compound, space group, system, functional, remark, result, experiment
GaAl₂GeSiAs₃, R3m, (11-20) surface, r2SCAN, "on (11−20), N next to Si, H to Ge", "E_ads(dissociated NH₃, adjacent fragments, r2SCAN) -1.94 eV", -
Sc₃AlC₃, Pnma, -, r2SCAN, -, calculated VBM–CBM gap 0.25 eV, -
W₉C₁₀, P-6, non-spin-polarized, r2SCAN, -, calculated VBM–CBM gap 0.00 eV, -
TlPbCl₃, Pnma, "ion: Cl, by: vacancy, directions: 3", "r²SCAN+rVV10 (on a learned potential's structures, which DFT didn't relax again where its forces were small, with any size correction from that potential's own relaxations)", -, activation barrier for chlorine vacancy migration in three dimensions 0.17 eV, -
Sr₄Sm₄Ga₃AlO₁₆, P-1, -, rev-vdW-DF2, -, enthalpy of formation -2.99 eV per atom, -
Mg₂Al₂GeTe₃, P2₁, -, HSE06, -, cell volume per atom 30.1 Å3/atom, -
Cu₅O₄(O₂), P-1, -, r²SCAN+U+rVV10, -, enthalpy of formation -0.64 eV per atom, -
Ti3Sb, Cmme, -, r2SCAN, -, mass density 6.14 g/cm³; cohesive energy per atom 4.54 eV per atom; total DOS at the Fermi energy 0.633 per eV per atom, -
DyZnAsO, R-3m, -, r²SCANh, 4f levels left out, calculated VBM–CBM gap 1.46 eV, -
Ag₄GaTa₃O₁₂, R-3, (0001) surface, r2SCAN, -, surface energy γ 1.07 J/m2, -
Si₁₆O₃₁, P312, -, r²SCAN+rVV10, -, enthalpy of formation -2.96 eV per atom, -
LaCo₃Ni₂, P6/mmm, -, r2SCAN, -, mass density 8.38 g/cm³; energy above the lowest-energy combination of other phases 101 meV/atom; cohesive energy per atom 4.61 eV per atom; total DOS at the Fermi energy 0.90 per eV per atom, -
Cd16Zn15InPTe31, Cm, (100) surface, r2SCAN, -, surface energy γ 0.28 J/m2, -
ZnTa₃Se₆, P6₃22, -, r2SCAN, -, bulk modulus B 73 GPa, -
ScZrGe₂, I4₁md, -, r²SCAN+rVV10, -, enthalpy of formation -0.90 eV per atom, -
Sc₂CO, Fd-3m, (1 0 0) surface, r2SCAN, "on (100), with the saddle 0.32 eV below the gas", r2SCAN activation energy for NH₃ dissociation from the gas phase 0.00 eV, -
CuZn₂CoS₄, I-42m, -, r2SCAN, -, cell volume per atom 18.5 Å3/atom, -
SiC, Pnma, -, r2SCAN, -, enthalpy of formation -0.25 eV per atom, SiC (phase not stated): formation enthalpy -65.3 kJ/mol (298 K)
Mg4Sn11Te16, P4/mmm, (100) surface, r²SCAN+rVV10, -, work function Φ 4.65 eV, -
NiInAlBr6, P-1, -, r²SCAN+U, -, mass density 3.76 g/cm³; energy above the lowest-energy combination of other phases 39 meV/atom, -
Li6Mg5Ni14Cu4Bi16, R-3m, -, r2SCAN, -, cell volume per atom 19.6 Å3/atom, -
Ba₈O₇(O₂), I4/mmm, -, r2SCAN, -, enthalpy of formation -2.61 eV per atom, -
Ba₃MgCdAs₂Se₂, R3m, -, r2SCAN, -, electronic dielectric permittivity ε_el (r2SCAN meta-GGA) 6.91, -
Hf2TaO2N, Amm2, (010) surface, r2SCAN, -, surface energy γ 2.20 J/m2, -
Sr₅Bi₂Sb₂, Cmce, interstitial H atom (Hᵢ), "r²SCAN+rVV10, against HSE06's band edges", -, H⁺ interstitial formation energy at the valence band edge 1.04 eV, -
As2S3, P21/c, -, HSE06+D3, -, calculated VBM–CBM gap 2.51 eV, band gap 2.5 eV (monoclinic)
Ni₃Al₄O₉, C2/m, (1 0 0) surface, r2SCAN, -, E_vac − E_VBM 5.12 eV, -
CsZr₃Te₂, Cmcm, -, rev-vdW-DF2, -, enthalpy of formation -0.73 eV per atom, -
Sr9As16Te9, Pmn21, -, r²SCAN+rVV10, -, enthalpy of formation -1.05 eV per atom, -
La₂BC, C2/m, -, PBEsol, -, enthalpy of formation -0.27 eV per atom, -
Ni5SiO7, R3m, -, r²SCAN+U, -, enthalpy of formation -1.65 eV per atom, -
KCuIr₂S₄, P-3m1, -, HSE06, -, calculated VBM–CBM gap 2.20 eV, -